OH-terminated amorphous SiO₂ (4.1 OH nm⁻²), reaction O-H* + Si3H8 → O-SiH2(SiH3)* + SiH4 (first ligand exchange), A_cell = 1.45 nm² / HSE06-D3(BJ)//r2SCAN+rVV10 with a ωB97M-V cluster correction (remark: r2SCAN+rVV10 missed its lab check on barriers; one patch of a glass that a learned potential made) / activation barrier (from the adsorbed state) 2.00 eV / transition-state energy (relative to the separated reactants) 1.17 eV / reverse barrier (from the adsorbed products) 2.68 eV / overall barrier (largest rise from any state to a later one, desorption included) 2.00 eV
H/Ge(100)-(2×1) with H-Ge-Ge-H dimers, etch step (*Ge)2GeF2 + HF(g) + HF(g) → (*Ge)GeF3 + *GeH + HF(g) (HF breaking the Ge-Ge back bond, with a second HF as the proton's relay; once the site has reacted with 1 HF), A_cell = 1.28 nm² / HSE06-D3(BJ)//r2SCAN+rVV10 (remark: r2SCAN+rVV10 missed its lab check on barriers; a lower path may exist) / activation barrier (from the adsorbed state) 2.36 eV / transition-state energy (relative to the separated reactants) 1.55 eV / reverse barrier (from the adsorbed products) 1.71 eV
bare α-Al2O3(0001), etch step NF3(g) → F (on 1 Al) + NF2 (on 1 O), with the surface's O-Al and O-Al formed (NF3 breaking its N-F bond), 1.37 nm² cell / rev-vdW-DF2//r2SCAN+rVV10 (remark: not checked against measurements; a lower path may exist) / activation barrier (from the adsorbed state) 0.30 eV / transition-state energy (relative to the separated reactants) -0.16 eV / reverse barrier 1.60 eV / overall barrier (largest rise from any state to a later one) 0.30 eV
hydroxylated monoclinic HfO₂(001) surface bearing 7.6 bridging OH/nm², etch step *Hf + *OH + HF(g) + NH3(g) → *Hf-F + H2O(g) + NH3(g) (HF turning OH into H2O, with NH3 as the proton's relay), 1.06 nm² slab cell / RPBE//r2SCAN+rVV10 (remark: not checked against measurements; a barrierless path may exist; a higher saddle may lie on the way; the saddle covers only a later part of the step) / activation barrier (from the start of the path) 0.18 eV / transition-state energy (relative to the separated reactants) -0.71 eV